First-principles data

| formula | space group | method | result |
|---|---|---|---|
| CaAu₂Al₃ | C2/m | r2SCAN | Ca 3d partial density of states at the Fermi level per eV per Ca atom 0.42; Au 5d partial density of states at the Fermi level per eV per Au atom 0.081; Al 3p partial density of states at the Fermi level per eV per Al atom 0.40 |
| B1 lanthanum monosulphide | - | r²SCAN+rVV10 | La 5d partial density of states at the Fermi level per eV per La atom 0.81; La 4f partial density of states at the Fermi level per eV per La atom 0.20; S 3p partial density of states at the Fermi level per eV per S atom 0.063 |
| CaCuZn | Pmma | r2SCAN | Ca 3d partial density of states at the Fermi level per eV per Ca atom 0.49; Cu 3d partial density of states at the Fermi level per eV per Cu atom 0.065; Zn 3d partial density of states at the Fermi level per eV per Zn atom 0.006 |
| TmCoSn | Pnma | r2SCAN | Tm 5d partial density of states at the Fermi level per eV per Tm atom 0.54; Co 3d partial density of states at the Fermi level per eV per Co atom 0.77; Sn 5s partial density of states at the Fermi level per eV per Sn atom 0.011; Sn 5p partial density of states at the Fermi level per eV per Sn atom 0.20 |